Computed values

crystal & symmetry & system & method & result & lab value \\
\hline
rhombohedral I2 Sr2 Te1 & R$\bar{3}$m, rhombohedral & - & r²SCAN+rVV10 & lattice constant a 4.727 Å; lattice constant c 32.46 Å; density 4.415 g/cm³; mean distance to the nearest neighbour 3.288 Å & - \\
trigonal Al1 In1 Sb2 & P3m1, trigonal & under biaxial strain of -2.25% in the (0001) plane & r²SCAN & lattice constant a 4.386 Å; lattice constant c 7.484 Å; density 5.133 g/cm³; mean distance to the nearest neighbour 2.697 Å; shortest distance from Sb to its first shell of neighbours 2.672 Å; longest distance from Sb to its first shell of neighbours 2.827 Å & - \\
CdHg2ZnTe4 & P-4m2 & - & HSE06 & lattice constant a 4.562 Å; lattice constant c 12.94 Å; density 6.716 g/cm³; mean distance to the nearest neighbour 2.780 Å & - \\
Mg3BN3 & P4/mmm & +1% uniaxial strain along [001] & r²SCAN & lattice constant a 3.072 Å; lattice constant c 7.925 Å; density 2.792 g/cm³; mean distance to the nearest neighbour 1.757 Å; shortest distance from B to its first shell of neighbours 1.342 Å; longest distance from B to its first shell of neighbours 1.342 Å & Mg3BN3 (hexagonal, Mg3BN3(I), low-pressure phase, P63/mmc): density = 2.39 g/cm³ \\
triclinic Al1 In1 S2 & P$\bar{1}$, triclinic & - & PBEsol & lattice constant a 5.881 Å; lattice constant b 6.336 Å; lattice constant c 6.350 Å; density 3.680 g/cm³; mean distance to the nearest neighbour 2.432 Å & - \\
tetragonal Hf1 N2 O1 Ti1 & I4mm, tetragonal & under biaxial strain of -0.8% in the (110) plane & r²SCAN & lattice constant a 3.876 Å; lattice constant c 10.32 Å; density 5.794 g/cm³; mean distance to the nearest neighbour 1.918 Å; shortest distance from O to its first shell of neighbours 1.776 Å; longest distance from O to its first shell of neighbours 1.956 Å & - \\
monoclinic Ag1 Cu2 Fr1 Se2 & C2/m, monoclinic & under biaxial strain of +2% in the (010) plane & r²SCAN & lattice constant a 10.13 Å; lattice constant b 5.271 Å; lattice constant c 7.429 Å; density 5.158 g/cm³; mean distance to the nearest neighbour 2.567 Å; shortest distance from Se to its first shell of neighbours 2.279 Å & - \\
triclinic Mg1 P1 Sb3 Si2 Zn1 & P1, triclinic & ε_[001] = -0.8%, uniaxial & HSE06 & lattice constant a 6.005 Å; lattice constant b 6.100 Å; lattice constant c 7.057 Å; density 4.295 g/cm³; mean distance to the nearest neighbour 2.436 Å; shortest distance from Si to its first shell of neighbours 2.272 Å & - \\